When the reaction Ru(acac)2(CO)2* → Ru(CH3C(O)CHC(CH2)O)(acac)(CO)2* + H* on Ru(10-15) (acac: acetylacetonate) is calculated with harmonic transition-state theory on optB88-vdW//rev-vdW-DF2 (remark: the same calculation in rev-vdW-DF2 missed its lab check on barriers), the log10 of the rate constant of the forward reaction in s⁻¹ at 200 °C is 9.5, the log10 of the rate constant of the forward reaction in s⁻¹ at 300 °C is 9.9, the log10 of the rate constant of the forward reaction in s⁻¹ at 400 °C is 10.3, the log10(k_rev/s⁻¹) at 300 °C, per site at unit coverages is -8.1 and the log10 of the reaction probability per gas-surface collision at 300 °C is 0.0.